Simulation summary

At the r²SCAN level, GdY2Mg3ZnGa2 (Amm2, no. 38) shows a field gradient Vzz (Gd) of 11.2 ×10²¹ V/m², a field gradient's asymmetry (Gd) of 0.97, a quadrupole coupling size (Gd) of 343 MHz, a highest NQR line (Gd) of 197 MHz, a field gradient Vzz (Y) of -5.64 ×10²¹ V/m² and a field gradient's asymmetry (Y) of 0.94. At the r²SCAN level, RbPt2F11 (Ibam, no. 72) shows a field gradient Vzz (Rb) of -2.71 ×10²¹ V/m², a field gradient's asymmetry (Rb) of 0.70, a quadrupole coupling size (Rb) of 8.76 MHz and a highest NQR line (Rb) of 4.72 MHz. At the r²SCAN level, KUO3Br (Cmcm, no. 63) shows a field gradient Vzz (K) of -1.66 ×10²¹ V/m², a field gradient's asymmetry (K) of 0.98, a quadrupole coupling size (K) of 2.42 MHz, a highest NQR line (K) of 1.39 MHz, a field gradient Vzz (U) of 60.6 ×10²¹ V/m² and a field gradient's asymmetry (U) of 0.89. According to r2SCAN+rVV10, CaSbS2I (C2/m, no. 12) has a field gradient Vzz (Sb) of -23.3 ×10²¹ V/m², a field gradient's asymmetry (Sb) of 0.07, a quadrupole coupling size (Sb) of 306 MHz, a highest NQR line (Sb) of 91.7 MHz, a field gradient Vzz (I) of 12.6 ×10²¹ V/m² and a field gradient's asymmetry (I) of 0.25. At the r²SCAN level, AcTl3 (Pm-3m, no. 221) shows a field gradient Vzz (Ac) of 0.00 ×10²¹ V/m², a field gradient Vzz (Tl) of 27.9 ×10²¹ V/m² and a field gradient's asymmetry (Tl) of 0.00. At the r²SCAN level, Ca3Al3TaSi2O14 (P321, no. 150) shows a field gradient Vzz (Si) of -2.65 ×10²¹ V/m² and a field gradient's asymmetry (Si) of 0.00. According to r2SCAN+rVV10, Rb2Li2US4 (C2/m) has a field gradient Vzz (Rb) of -2.47 ×10²¹ V/m², a field gradient's asymmetry (Rb) of 0.11, a quadrupole coupling size (Rb) of 7.99 MHz, a highest NQR line (Rb) of 4.00 MHz, a field gradient Vzz (Li) of -0.044 ×10²¹ V/m² and a field gradient's asymmetry (Li) of 0.76. At the r²SCAN level, Th2ScB6C3 (P6/mmm) shows a field gradient Vzz (Th) of -12.1 ×10²¹ V/m², a field gradient's asymmetry (Th) of 0.00, a quadrupole coupling size (Th) of 910 MHz, a highest NQR line (Th) of 273 MHz, a field gradient Vzz (Sc) of -0.13 ×10²¹ V/m² and a field gradient's asymmetry (Sc) of 0.00. According to r2SCAN+U, BaNp4O12 (C2/m) has a field gradient Vzz (Ba) of -4.72 ×10²¹ V/m², a field gradient's asymmetry (Ba) of 0.68, a quadrupole coupling size (Ba) of 26.9 MHz and a highest NQR line (Ba) of 14.5 MHz. According to r²SCAN, Pd9AuTe2 (P4/mmm, no. 123) has a field gradient Vzz (Te) of 1.14 ×10²¹ V/m² and a field gradient's asymmetry (Te) of 0.00. At the r²SCAN level, CuRhIrS4 (Imma, no. 74) shows a field gradient Vzz (Cu) of 0.90 ×10²¹ V/m², a field gradient's asymmetry (Cu) of 0.78, a quadrupole coupling size (Cu) of 4.80 MHz, a highest NQR line (Cu) of 2.63 MHz, a field gradient Vzz (Rh) of -3.44 ×10²¹ V/m² and a field gradient's asymmetry (Rh) of 0.14. According to r²SCAN, LaNb(PO4)2(SO4) (Cc, no. 9) has a field gradient Vzz (La) of 20.1 ×10²¹ V/m², a field gradient's asymmetry (La) of 0.47, a quadrupole coupling size (La) of 100 MHz, a highest NQR line (La) of 21.0 MHz, a field gradient Vzz (Nb) of -8.48 ×10²¹ V/m² and a field gradient's asymmetry (Nb) of 0.44. According to r²SCAN, SrCl2F8 (I422) has a field gradient Vzz (Sr) of 2.46 ×10²¹ V/m², a field gradient's asymmetry (Sr) of 0.00, a quadrupole coupling size (Sr) of 18.2 MHz, a highest NQR line (Sr) of 3.03 MHz, a field gradient Vzz (Cl) of -78.2 ×10²¹ V/m² and a field gradient's asymmetry (Cl) of 0.00. At the r²SCAN level, Si3As4 (P-43m) shows a field gradient Vzz (Si) of -0.20 ×10²¹ V/m², a field gradient's asymmetry (Si) of 0.00, a field gradient Vzz (As) of -11.0 ×10²¹ V/m², a field gradient's asymmetry (As) of 0.00, a quadrupole coupling size (As) of 82.7 MHz and a highest NQR line (As) of 41.3 MHz. At the r²SCAN level, SrNiCuSi (P-3m1) shows a field gradient Vzz (Sr) of -8.29 ×10²¹ V/m², a field gradient's asymmetry (Sr) of 0.00, a quadrupole coupling size (Sr) of 61.2 MHz, a highest NQR line (Sr) of 10.2 MHz, a field gradient Vzz (Ni) of 4.36 ×10²¹ V/m² and a field gradient's asymmetry (Ni) of 0.00. At the r²SCAN level, GdCo12B6 (R-3m, no. 166) shows a field gradient Vzz (Gd) of -2.96 ×10²¹ V/m², a field gradient's asymmetry (Gd) of 0.00, a quadrupole coupling size (Gd) of 91.0 MHz, a highest NQR line (Gd) of 45.5 MHz, a field gradient Vzz (B) of 0.71 ×10²¹ V/m² and a field gradient's asymmetry (B) of 0.66. According to r²SCAN, InTa4Se4S4 (F-43m, no. 216) has a field gradient Vzz (In) of 0.00 ×10²¹ V/m², a field gradient Vzz (Ta) of 2.42 ×10²¹ V/m², a field gradient's asymmetry (Ta) of 0.00, a quadrupole coupling size (Ta) of 186 MHz, a highest NQR line (Ta) of 39.8 MHz and a field gradient Vzz (Se) of 12.0 ×10²¹ V/m². According to r2SCAN+U+rVV10, PbFe2Cl6 (C2/c, no. 15) has a field gradient Vzz (Pb) of -16.7 ×10²¹ V/m², a field gradient's asymmetry (Pb) of 0.40, a field gradient Vzz (Fe) of 16.1 ×10²¹ V/m² and a field gradient's asymmetry (Fe) of 0.30. According to r2SCAN+U+rVV10, K3TlMn2Br9 (P-3m1) has a field gradient Vzz (Tl) of -4.58 ×10²¹ V/m², a field gradient's asymmetry (Tl) of 0.00, a field gradient Vzz (Mn) of 0.14 ×10²¹ V/m², a field gradient's asymmetry (Mn) of 0.00, a quadrupole coupling size (Mn) of 1.13 MHz and a highest NQR line (Mn) of 0.340 MHz. According to r²SCAN, NaCaNbO4 (Cmcm, no. 63) has a field gradient Vzz (Na) of -2.00 ×10²¹ V/m², a field gradient's asymmetry (Na) of 0.48, a quadrupole coupling size (Na) of 5.04 MHz, a highest NQR line (Na) of 2.61 MHz, a field gradient Vzz (Ca) of 1.81 ×10²¹ V/m² and a field gradient's asymmetry (Ca) of 0.94. At the r²SCAN level, TiPt8Zn2 (C2/m, no. 12) shows a field gradient Vzz (Ti) of -1.01 ×10²¹ V/m², a field gradient's asymmetry (Ti) of 0.98, a quadrupole coupling size (Ti) of 6.01 MHz, a highest NQR line (Ti) of 1.15 MHz, a field gradient Vzz (Zn) of -2.26 ×10²¹ V/m² and a field gradient's asymmetry (Zn) of 0.50. At the r²SCAN level, YRuGa5 (P4/mmm, no. 123) shows a field gradient Vzz (Y) of -2.27 ×10²¹ V/m² and a field gradient's asymmetry (Y) of 0.00. At the r2SCAN+U level, CuHfF6 (I4/mmm, no. 139) shows a field gradient Vzz (Cu) of 32.2 ×10²¹ V/m², a field gradient's asymmetry (Cu) of 0.00, a quadrupole coupling size (Cu) of 171 MHz, a highest NQR line (Cu) of 85.5 MHz, a field gradient Vzz (Hf) of 12.6 ×10²¹ V/m² and a field gradient's asymmetry (Hf) of 0.00. At the r2SCAN+U level, CoCrO3 (R-3) shows a field gradient Vzz (Co) of -0.22 ×10²¹ V/m², a field gradient's asymmetry (Co) of 0.00, a quadrupole coupling size (Co) of 2.19 MHz, a highest NQR line (Co) of 0.470 MHz, a field gradient Vzz (Cr) of -0.51 ×10²¹ V/m² and a field gradient's asymmetry (Cr) of 0.00.